DFT results

Compound  System  Method  Remark  Result
V_O with 2 N substituting for 2 adjacent O, near the amorphous SiO2/amorphous InGaZnO4 interface  1.3 Å deep in a-InGaZnO4, measured from interface 1  HISS  one site in one model; the defect moves or rebonds away from this site; includes a wider rearrangement of the stack; an unsure charge correction; the same calculation in HSE06 missed its lab check  (+6/+5) charge transition level above the a-InGaZnO4 VBM 1.17 eV; (+6/+3) charge transition level above the a-InGaZnO4 VBM 2.00 eV; (+5/+2) charge transition level above the a-InGaZnO4 VBM 2.26 eV
N_O near the a-Al2O3/a-InGaZnO4 interface  z = 0.6 Å into a-InGaZnO4 (z = 0 at interface 2), bonding neighbors: 1 Al, 1 Ga, 1 In  DFT (r2SCAN)  one site in one model; a metastable level in HSE06; the glass itself may hold the carrier; includes a wider rearrangement of the stack; not converged with the cell's size; an unsure charge correction; the same calculation in HSE06 missed its lab check  (+3/+2) charge transition level above the a-InGaZnO4 VBM 0.83 eV